Compound, Case, Theory, Remark, Result
"SiO2(101) (α-cristobalite, single SiOH: 4.9 nm⁻²)", "C atom (in C5H14OSbSeSi; bonded to 2 H, O and C) of the adsorbed product of the step O-Sb(OEt)2* + Se(SiMe3)2 → O-Sb(OEt)(Se(SiMe3))* + SiMe3(OEt) (earlier: Sb(OEt)3 binds at O-H and loses OEt as EtOH), coverage 0.61 per nm²", PBEsol ΔSCF on r2SCAN+rVV10 geometries, "its lab check passed, but had no case like this; the product may have lower forms; less sure, as electrons probably drifted into a level that the hole pulls down", "C 1s BE (vs. E_vac of the adsorbate-free surface, one-point calibration to experiment) 291.85 eV"
bare Mo(110), "C atom (bonded to 3 C and Ru) of intact adsorbed Ru(EtCp)2, coverage 0.89 per nm²", PBEsol ΔSCF on r2SCAN+rVV10 geometries, "its lab check passed, but had no case like this; partly dissociated, with a bond stretched by over 18%", "C 1s binding energy (referenced to the Fermi level, calibrated to one measured line) 284.91 eV"
"AlN(0001), with three F for every four top Al atoms", "C atom (bonded to 3 H and Si, and to Al of the surface; one of 2 alike) of intact adsorbed SiMe3Cl, coverage 1.00 per nm²", PBEsol ΔSCF on r2SCAN+rVV10 geometries, "its lab check passed, but had no case like this; the slab has an unscreened polarization field; the slab's own field lowers the top's lines by roughly 0.55 eV against the substrate's; at best metastable, as a reacted form is lower; a bond of the surface opens", "C 1s BE (vs. E_vac of the adsorbate-free surface, one-point calibration to experiment) 290.80 eV"
TiN(111) with a complete NH monolayer at the would-be N positions, "C atom (bonded to O, and to N of the surface) of intact adsorbed CO, coverage 1.08 per nm²", PBEsol ΔSCF on r2SCAN+rVV10 geometries, "its lab check passed, but had no case like this; an idealized termination; a bond of the surface opens", "C 1s binding energy (referenced to the Fermi level, calibrated to one measured line) 287.78 eV"
pristine Ta(110), "C atom (in C2H6Ga; bonded to 3 H and Ga) of the adsorbed product of the step GaMe3 → GaMe2* + Me*, coverage 0.81 per nm²", r2SCAN ΔSCF on r2SCAN+rVV10 geometries, "its lab check passed, but had no case like this; the product may have lower forms", "C 1s binding energy (referenced to the Fermi level, calibrated to one measured line) 283.54 eV"
bare zinc-blende ZnS(110), "C atom (bonded to 2 H, C and S) of intact adsorbed EtSH, coverage 0.82 per nm²", HSE06 ΔSCF on r2SCAN+rVV10 geometries, "its lab check passed, but had no case like this", "C 1s BE (vs. E_vac of the adsorbate-free surface, one-point calibration to experiment) 291.15 eV"
"hydroxylated monoclinic ZrO2(-111), with 4.5 bridging OH per nm²", "C atom (bonded to 2 H, N and C; one of 3 alike) of intact adsorbed NEt3, coverage 0.75 per nm²", r2SCAN ΔSCF on r2SCAN+rVV10 geometries, "its lab check passed, but had no case like this", "C 1s BE (vs. E_vac of the adsorbate-free surface, one-point calibration to experiment) 290.38 eV"
"fluorinated wurtzite ZnO(10-10), with 11.9 F per nm²", "C atom (bonded to 2 C and N) of intact adsorbed aniline, coverage 0.75 per nm²", HSE06 ΔSCF on r2SCAN+rVV10 geometries, "its lab check passed, but had no case like this; the surface is metastable, as it has a lower form; a bond of the surface opens", "C 1s BE (vs. E_vac of the adsorbate-free surface, one-point calibration to experiment) 292.37 eV"
pristine Ti(0001), "C atom (in C2H3O; bonded to 3 H and C) of reacted acetic acid (split into C2H3O (on Ti) and OH (on Ti)), coverage 0.84 per nm²", RPBE ΔSCF on r2SCAN+rVV10 geometries, "its lab check passed, but had no case like this; other products may be lower", "C 1s binding energy (referenced to the Fermi level, calibrated to one measured line) 285.05 eV"
monoclinic HfO2(-111) fluorinated to 18.3 F atoms/nm², "C atom (bonded to 3 H and Si; one of 3 alike) of intact adsorbed SiMe3(OMe), coverage 0.76 per nm²", HSE06 ΔSCF on r2SCAN+rVV10 geometries, "its lab check passed, but had no case like this; the surface is metastable, as it has a lower form; a bond of the surface opens", "C 1s BE (vs. E_vac of the adsorbate-free surface, one-point calibration to experiment) 290.92 eV"
pristine β-Ga2O3(010), "C atom (bonded to 3 H and C) of intact adsorbed acetic acid, coverage 0.73 per nm²", r2SCAN ΔSCF on r2SCAN+rVV10 geometries, "its lab check passed, but had no case like this; the surface is metastable, as it has a lower form; at best metastable, as a reacted form is lower; a bond of the surface opens", "C 1s BE (vs. E_vac of the adsorbate-free surface, one-point calibration to experiment) 290.24 eV"
pristine Cu(111), "C atom (in C6H5CoO; bonded to H, 2 C and Co; one of 5 alike) of the adsorbed product of the step CoCp(CO)2 → Co(C5H5)(CO)* + CO*, coverage 1.14 per nm²", r2SCAN ΔSCF on r2SCAN+rVV10 geometries, "its lab check passed, but had no case like this; not fully relaxed in its magnetic state; the product may have lower forms", "C 1s binding energy (referenced to the Fermi level, calibrated to one measured line) 284.32 eV"
pristine Ni(111), "C atom (in C6H5CoO; bonded to O and Co, and to 3 Ni of the surface) of the adsorbed product of the step CoCp(CO)2 → Co(C5H5)(CO)* + CO*, coverage 1.20 per nm²", PBEsol ΔSCF on r2SCAN+rVV10 geometries, "its lab check passed, but had no case like this; the product may have lower forms", "C 1s binding energy (referenced to the Fermi level, calibrated to one measured line) 285.41 eV"
hydroxylated α-Al2O3(0001) termination with 15.3 μ-OH/nm², "C atom (in a molecule with no bond to the surface; bonded to N and 3 C; one of 2 alike) of intact adsorbed Mo(NtBu)2(NMe2)2, coverage 0.73 per nm²", PBEsol ΔSCF on r2SCAN+rVV10 geometries, "its lab check passed, but had no case like this", "C 1s BE (vs. E_vac of the adsorbate-free surface, one-point calibration to experiment) 290.44 eV"
clean h-La2O3(0001) surface, "C atom (in C5H7O2; bonded to O and 2 C; one of 2 alike) of reacted acetylacetone (enol) (split into C5H7O2 (on La) and H (on O)), coverage 0.83 per nm²", r2SCAN ΔSCF on r2SCAN+rVV10 geometries, "its lab check passed, but had no case like this; other products may be lower; a little less sure, as it converged slowly", "C 1s BE (vs. E_vac of the adsorbate-free surface, one-point calibration to experiment) 291.69 eV"
pristine Ir(111), "C atom (in CO; bonded to O, and to Ir of the surface) of reacted Co(CO)3(NO) (split into C2CoNO3 (on Ir) and CO (on Ir)), coverage 0.98 per nm²", PBEsol ΔSCF on r2SCAN+rVV10 geometries, "its lab check passed, but had no case like this; other products may be lower", "C 1s binding energy (referenced to the Fermi level, calibrated to one measured line) 286.16 eV"